Computed values

| crystal | symmetry | case | functional | remark | result |
|---|---|---|---|---|---|
| Ta4Co3 | P6/mmm, no. 191 | neutral Ta-site vacancy (V_{Ta}) (15-fold site), supercell of 28 atoms | r²SCAN | - | electronic DOS in a window of about ±0.4 eV centered on the Fermi energy 0.950 states/eV per atom |
| TiZnIn2 | P4/mmm, no. 123 | substitutional Mn on the Ti site (Mn_{Ti}), doped with 12.5% manganese | HSE06 | doubtful: the cells may be in different spin or electronic states, so their differences needn't come from the stated change | electronic DOS in a window of about ±0.4 eV centered on the Fermi energy 0.277 states/eV per atom |
| ZnIn4Ga5 | P1 | - | HISS | doubtful | electronic DOS in a window of about ±0.4 eV centered on the Fermi energy 0.332 states/eV per atom |
| Ag3Te2 | P2, no. 3 | substitutional In on the Ag site (In_{Ag}) (10-fold site), 1 out of 18 | PBEsol | - | electronic DOS in a window of about ±0.4 eV centered on the Fermi energy 0.390 states/eV per atom |
| Hf3Ni2Zn | P4/mmm, no. 123 | - | PBEsol | - | electronic DOS in a window of about ±0.4 eV centered on the Fermi energy 0.916 states/eV per atom |
| WFePd6 | P4/mmm, no. 123 | substitutional Cu on the Fe site (Cu_{Fe}), 1 out of 4 | r2SCAN+rVV10 | - | electronic DOS in a window of about ±0.4 eV centered on the Fermi energy 0.593 states/eV per atom; spin polarization ratio near the Fermi energy -24.95 %; M_tot per cell 13.99 μ_B; largest local magnetic moment (spin contribution) 3.635 μ_B |
| hexagonal PtSn | - | substitutional Mn on the Pt site (Mn_{Pt}), doped with 25% manganese | LDA | - | electronic DOS in a window of about ±0.4 eV centered on the Fermi energy 0.489 states/eV per atom; spin polarization ratio near the Fermi energy -19.84 %; M_tot per cell 2.819 μ_B; largest local magnetic moment (spin contribution) 2.778 μ_B |
| ScTi5Co6 | Immm, no. 71 | neutral Sc-on-Co antisite defect (Sc_{Co}) (next to 6 Co, 1 Sc and 7 Ti), supercell of 24 atoms | r2SCAN+rVV10 | - | electronic DOS in a window of about ±0.4 eV centered on the Fermi energy 0.696 states/eV per atom; spin polarization ratio near the Fermi energy 33.37 %; M_tot per cell 6.559 μ_B; largest local magnetic moment (spin contribution) 1.342 μ_B |
| Ru5Pt7 | Cm, no. 8 | neutral C in an interstitial position (C_{i}), supercell of 36 atoms | HISS | - | electronic DOS in a window of about ±0.4 eV centered on the Fermi energy 0.644 states/eV per atom |
| NbTi3O8 | C2/m | Hf substituting for Ti (site 1 of 2), 1 in 12 | r²SCAN | - | electronic DOS in a window of about ±0.4 eV centered on the Fermi energy 0.477 states/eV per atom |
| BaCuSi | P4/nmm | - | r2SCAN+SOC | - | electronic DOS in a window of about ±0.4 eV centered on the Fermi energy 0.510 states/eV per atom |
| B2 RuAl | - | substitutional Pb on the Ru site (Pb_{Ru}), 1 out of 16 | HSE06 | - | electronic DOS in a window of about ±0.4 eV centered on the Fermi energy 0.420 states/eV per atom |
| YNiAl2 | Cmcm, no. 63 | - | r²SCAN | - | electronic DOS in a window of about ±0.4 eV centered on the Fermi energy 0.415 states/eV per atom; G_VRH 63.74 GPa; Young's modulus E in the Hill approximation 156.8 GPa; Poisson's ratio (Hill) 0.230; aggregate compressional wave velocity VP 6.204 km s⁻¹; isotropic aggregate VS 3.675 km s⁻¹ |
| CeCo4B4-type YRh4B4 | - | - | HSE06 | - | electronic DOS in a window of about ±0.4 eV centered on the Fermi energy 0.316 states/eV per atom |
| Ti2Ag | I4/mmm, no. 139 | substitutional Cu on the Ag site (Cu_{Ag}), 1 out of 9 | r2SCAN+SOC | - | electronic DOS in a window of about ±0.4 eV centered on the Fermi energy 0.721 states/eV per atom |
| Cu2Sb-type MnAlGe | - | substitutional Ti on the Mn site (Ti_{Mn}), 1 out of 8 | r²SCAN | - | electronic DOS in a window of about ±0.4 eV centered on the Fermi energy 0.337 states/eV per atom; spin polarization ratio near the Fermi energy 22.16 %; M_tot per cell 16.71 μ_B; largest local magnetic moment (spin contribution) 2.792 μ_B |
| ordered Hf0.75Ti0.25As | P3m1, no. 156 | - | HSE06 | - | electronic DOS in a window of about ±0.4 eV centered on the Fermi energy 0.272 states/eV per atom |
| Ba2SmCu3O6 | P4/mmm, no. 123 | - | mBEEF | - | electronic DOS in a window of about ±0.4 eV centered on the Fermi energy 0.572 states/eV per atom; spin polarization ratio near the Fermi energy 41.43 %; largest local magnetic moment (spin contribution) 5.078 μ_B |
| Nb6WIr | Amm2, no. 38 | neutral W-on-Ir antisite defect (W_{Ir}), supercell of 32 atoms | N12 | - | electronic DOS in a window of about ±0.4 eV centered on the Fermi energy 0.837 states/eV per atom |
| Ba6PN2 | P-1 | neutral O interstitial, 36-atom cell | PBEsol | doubtful: it relaxed to a cell whose proportions differ from the given one's by over 8% | electronic DOS in a window of about ±0.4 eV centered on the Fermi energy 0.541 states/eV per atom |
| Mg2Au4AgZn | P4/mmm, no. 123 | neutral N in an interstitial position (N_{i}), supercell of 32 atoms | HSE06 | - | electronic DOS in a window of about ±0.4 eV centered on the Fermi energy 0.218 states/eV per atom |
| Zr2Ti6Si7Ge | Cm, no. 8 | - | HISS | - | electronic DOS in a window of about ±0.4 eV centered on the Fermi energy 0.249 states/eV per atom |
| Ti5VAg8 | Cmmm, no. 65 | - | r²SCAN | not the ground state; doubtful | electronic DOS in a window of about ±0.4 eV centered on the Fermi energy 0.615 states/eV per atom; spin polarization ratio near the Fermi energy 17.65 %; largest local magnetic moment (spin contribution) 2.494 μ_B |
| Ta3AlC2 MAX phase | - | substitutional Li on the Al site (Li_{Al}), 1 out of 8 | HISS | - | electronic DOS in a window of about ±0.4 eV centered on the Fermi energy 0.221 states/eV per atom |